DFT results

r2SCAN+rVV10 run on Sc2O2S(0001) [P63/mmc] grown on AgScO2(0001) [R-3m] finished: interfacial work of separation = 0.99 J/m2, shortest interfacial contact distance = 2.03 angstrom, interface dipole (ID) = -0.52 eV
r2SCAN+rVV10 run on Nb5Se4(100) [I4/m] grown on SiC2N4(100) [Pn-3m] (remark: this method failed a lab check: work of separation) finished: interfacial work of separation = 0.86 J/m2